Within HSE06@PBE, the (010) surface of Ga2Al3P4As [Cm] (5.8 Å film) is found to have a computed band gap of 1.06 eV.

A sheet of InGaSSe [Cm] (1 layer) was studied in PBE0@PBE, where its computed band gap equals 3.36 eV.

Within PW91, the (110) ScGe surface [Cmcm] (11.1 Å thick layer) is found to have a computed band gap of 0.00 eV.

Within PBEsol, the (0001) surface of Pb3Sn [P63/mmc] (8.5 Å film) is found to have a computed band gap of 0.00 eV.

β-Ga2O3 [C2/m] was studied in LDA, where its computed band gap equals 2.18 eV. In experiments on Ga2O3 (C2/m), the band gap is 4.9 eV (direct).

Within r2SCAN, the (001) Cs3HF2 surface [Immm] (19.2 Å thick layer) (remark: doubtful) is found to have a computed band gap of 2.70 eV.

A sheet of B2CTe [R3m] (2-layer stack) was studied in optB86b-vdW, where its computed band gap equals 0.00 eV.

Within HSE06, α-YbH2 (remark: 4f levels left out) is found to have a computed band gap of 3.77 eV.

Within rVV10, the (100) HfSi2 surface [Fddd] (6.3 Å thick layer) is found to have a computed band gap of 0.00 eV. When bulk HfSi2 (Cmcm) is measured, the band gap is 0 eV (metallic, no gap).

Within PBE0, the (010) surface of TiGeO4 [Cmmm] (6.4 Å film) is found to have a computed band gap of 4.23 eV.

The (11-20) surface of CdCaAsCl [P-6m2] (7.0 Å film) was studied in PBE, where its computed band gap equals 1.67 eV.

Within AM05, the (100) ordered W0.5Mo0.5Si2 surface [C2/m] (3.9 Å thick layer) is found to have a computed band gap of 0.00 eV.